Q: What does HSE06 on r²SCAN geometries give for an O atom (bonded to 3 In; 3.68 Å from the defect) at interstitial H (charge -1; as a hydroxyl; nearest metals Zn at 2.5 Å, Zn at 2.6 Å, In at 2.6 Å, In at 2.8 Å and Ga at 2.9 Å) in InGaZnO4 (amorphous) (remark: such values missed their lab check; a learned potential made the glass; metals trap two of the electrons, and in HSE06 such forms are almost never as stable as charge +1; includes a lasting rearrangement of the glass)?
A: The ¹⁷O quadrupolar coupling constant C_Q is 5.67 MHz.